NaTa(BO3)2 (R-3)
functional: HSE
calculated band-gap energy: 5.69 eV